When SbAlAs₂ (P3m1, No. 156) is calculated with r2SCAN meta-GGA, the formation energy is -0.13 eV atom⁻¹.

When V₂Os (P3̄m1, No. 164) is calculated with SOGGA11, the formation energy is -0.33 eV atom⁻¹.

When Cd₂HgS₃ (I4/mmm, No. 139) is calculated with r2SCAN-L (remark: doubtful: it includes the strain energy of another functional's geometry), the formation energy is -0.48 eV atom⁻¹.

When Ba2AlAgO4 (P4/mmm) is calculated with GGA-PBEsol, the formation energy is -2.39 eV atom⁻¹.

When GdCuOSe (P4/nmm, No. 129) is calculated with SevenNet-0 (machine-learned potential), the formation energy is -1.98 eV atom⁻¹.

When Ga₂Al₂N₃Sb (Cm, No. 8) is calculated with DFT-LDA (remark: doubtful: it includes the strain energy of another functional's geometry), the formation energy is -0.51 eV atom⁻¹.

We ran HSE06 hybrid DFT on CaPdSi₂Ge (I4mm, No. 107) and found that its formation energy is -0.52 eV atom⁻¹.

We ran rev-vdW-DF2 on HNiO₂ (Pmn2₁, No. 31) and found that its formation energy is -0.97 eV atom⁻¹. Experiment gives HNiO2 (phase not stated) a formation enthalpy of -391.2 kJ/mol (298 K).

We ran SevenNet-0 (machine-learned potential) on Ca₃In₂Ge₄ (C2/m, No. 12) and found that its formation energy is -0.46 eV atom⁻¹.

We ran HSE06 hybrid DFT on Be₃Hg₂S₃Te₂ (I4̄m2, No. 119) and found that its formation energy is -0.49 eV atom⁻¹.

When PbCd₂Se₃ (P2₁/m, No. 11) is calculated with DFT-LDA (remark: doubtful: it includes the strain energy of another functional's geometry), the formation energy is -0.41 eV atom⁻¹.

When CoCu (Amm2, No. 38) is calculated with GGA-PBEsol, the formation energy is 0.11 eV atom⁻¹.

When La₂ScAlO₆ (P6̄m2, No. 187) is calculated with r2SCAN meta-GGA, the formation energy is -3.19 eV atom⁻¹.

We ran SCAN on CsCl-type NiAl (remark: doubtful: it includes the strain energy of another functional's geometry) and found that its formation energy is -0.79 eV atom⁻¹. In experiments on it, the formation enthalpy is -120 kJ/mol, or -0.61 eV/atom (B2).

When Ag₂SnCl₆ (R3̄, No. 148) is calculated with r2SCAN+D3(BJ), the formation energy is -0.96 eV atom⁻¹.

When HfCo₂Ga (Pm3̄m, No. 221) is calculated with PET-OMat-S (machine-learned potential), the formation energy is -0.39 eV atom⁻¹.